Computed values

1. Re + Au system (two neutral atoms in free space), lowest electronic state found, head-on collision, by centre-of-mass energy: scalar-relativistic LDA (remark: not checked against measurements; lacks spin-orbit coupling, which matters here) distance of closest approach at 1 eV 1.935 Å, distance of closest approach at 3 eV 1.860 Å, distance of closest approach at 10 eV 1.702 Å, distance of closest approach at 30 eV 1.494 Å, distance of closest approach at 100 eV 1.240 Å, distance of closest approach at 300 eV 1.010 Å
2. As + Cd system (two neutral atoms in free space), lowest electronic state found, head-on collision, by centre-of-mass energy: scalar-relativistic r²SCAN (remark: not checked against measurements) distance of closest approach at 1000 eV 0.645 Å, distance of closest approach at 3000 eV 0.4622 Å
3. an isolated pair of neutral Zn and Bi atoms, lowest electronic state found, head-on collision, by centre-of-mass energy: scalar-relativistic Hartree-Fock (remark: not checked against measurements; lacks spin-orbit coupling, which matters here) distance of closest approach at 1 eV 2.379 Å, distance of closest approach at 3 eV 2.090 Å, distance of closest approach at 10 eV 1.743 Å, distance of closest approach at 30 eV 1.454 Å, distance of closest approach at 100 eV 1.167 Å
4. an isolated pair of neutral C and Zr atoms, lowest electronic state found, head-on collision, by centre-of-mass energy: scalar-relativistic r²SCAN (remark: not checked against measurements; r2SCAN's free Zr atom has a configuration that isn't the lowest in CCSD(T)) distance of closest approach at 1 eV 1.334 Å, distance of closest approach at 3 eV 1.288 Å, distance of closest approach at 10 eV 1.181 Å, distance of closest approach at 30 eV 1.026 Å, distance of closest approach at 100 eV 0.813 Å, distance of closest approach at 300 eV 0.604 Å